According to LAK + Landauer transport, Ag at the Σ9 symmetric tilt GB in bcc Mo with boundary plane (221) and tilt axis [11̄0] (substitutional at Mo site, 1.12 solute atoms/nm²) (remark: the same calculation in r2SCAN missed its lab check on pure metals' clean boundaries; may not be converged) has an increase in resistance-area product over the clean boundary of 0.002 fΩ m², an areal resistance of 0.946 fΩ m², a mean electron reflection probability of 52.1 % and a Landauer conductance per unit area of 0.5512 ×10¹⁵ S/m².